{"formula": "wurtzite AlN with Zn on 4.17% of the cation sites and Ge on 4.17% of the cation sites", "case": "stress-free, one quasi-random Al44Zn2Ge2N48 cell", "xc": "PBEsol", "longitudinal sound speed along c at open circuit [km/s]": 10.42}